According to PET-OMAD-S (machine-learned potential), monoclinic GaScY₆N₈ [C2/m] has a GH of 99.54 GPa, an isotropic Young's modulus in the Voigt–Reuss–Hill (VRH) scheme of 249.3 GPa, a polycrystalline Poisson's ratio ν (Hill average) of 0.252, a polycrystalline longitudinal elastic wave velocity vl of 7.118 km s⁻¹, an aggregate shear-wave velocity VS of 4.098 km s⁻¹ and a Debye temperature from elastic constants of 571.7 K.